- a-InGaZnO (In:Ga:Zn = 1:1:2), Ga atom (with a share of the trapped electrons; neighbours O at 1.91, 1.91 and 2.02 Å; nearest metal In at 2.86 Å; 1.4 Å from the defect) at an O vacancy (charge 0; the missing O was bonded to 1 In, 1 Ga and 1 Zn; nearest metals Ga at 1.4 Å, In at 1.8 Å, Zn at 2.4 Å, Zn at 3.2 Å and Zn at 3.3 Å): LAK on r2SCAN geometries (remark: such values missed their lab check; a learned potential made the glass) quadrupole coupling C_Q of ⁷¹Ga -23.7 MHz, field-gradient asymmetry η 0.70